{"formula": "tetragonal Zn2SiTe4", "sg": "No. 121", "xc": "r2SCAN meta-GGA", "calculated E_g [eV]": 1.65}